Within r2SCAN meta-GGA, tetragonal LaZr2Ag (P4mm, #99) is found to have an Ag 4d orbital occupancy per atom of 9.7 and an occupied Ag 4d band centre relative to EF of -5.26 eV.

Within HSE06 hybrid DFT, KNa2MnS4 (I-42m) is found to have a calculated direct band gap of 1.84 eV.

Mo12PtSi3 (Pmmm) was studied in r2SCAN meta-GGA, where its average Bader charge of Mo equals 0.28 e, its average Bader charge of Pt equals -1.44 e and its average Bader charge of Si equals -0.63 e.

Within r2SCAN meta-GGA, monoclinic Sr3CuAu (C2/m, #12) is found to have a ħω_p (intraband, unscreened) of 2.56 eV, a smallest principal Drude plasma energy ħω_p of 2.24 eV, a lowest-energy plasmon of 8.04 eV, a localized surface plasmon resonance quality factor −ε1/ε2 at 633 nm of 1.0, an opaque-surface solar absorptance α_sol of 35 % and a visible transmittance T_vis at a film thickness of 10 nm of 52 %.